{"compound": "orthorhombic WTe2", "method": "r2SCAN", "near-Fermi-level density of states (DOS, window half-width ≈ 0.4 eV) [states/eV per atom]": 0.220}
{"compound": "Au2Zn2In", "space_group": "No. 139", "system": "Ge replacing In, 1-in-5 replacement", "method": "r2SCAN", "near-Fermi-level density of states (DOS, window half-width ≈ 0.4 eV) [states/eV per atom]": 0.289}
{"compound": "TiTaAl4", "space_group": "Cmcm", "method": "HSE06", "near-Fermi-level density of states (DOS, window half-width ≈ 0.4 eV) [states/eV per atom]": 0.328}
{"compound": "Zr3Zn3N", "space_group": "No. 227", "method": "LDA", "near-Fermi-level density of states (DOS, window half-width ≈ 0.4 eV) [states/eV per atom]": 0.668}
{"compound": "Pt3Ge2", "space_group": "No. 63", "system": "Zr replacing Pt (10-fold site), 1-in-18 replacement", "method": "PBEsol", "near-Fermi-level density of states (DOS, window half-width ≈ 0.4 eV) [states/eV per atom]": 0.384}
{"compound": "WPt4", "space_group": "No. 12", "method": "HSE06", "near-Fermi-level density of states (DOS, window half-width ≈ 0.4 eV) [states/eV per atom]": 0.599}
{"compound": "Pd4AuIn3", "space_group": "No. 123", "method": "PBEsol", "near-Fermi-level density of states (DOS, window half-width ≈ 0.4 eV) [states/eV per atom]": 0.371}
{"compound": "SrPd4In6", "space_group": "No. 121", "method": "r2SCAN+SOC", "near-Fermi-level density of states (DOS, window half-width ≈ 0.4 eV) [states/eV per atom]": 0.422}